Computed values

At the r²SCAN level, the (001) surface of germanium-III (8.8 Å thick hydrogen-passivated film) shows an E<sub>vac</sub> − E<sub>VBM</sub> of 5.32 eV.
At the r2SCAN+rVV10 level, the (010) surface of orthorhombic LiInSe<sub>2</sub> (LISe) (Pna2<sub>1</sub>) (d<sub>slab</sub> = 8.6 Å) shows an E<sub>vac</sub> − E<sub>VBM</sub> of 6.31 eV.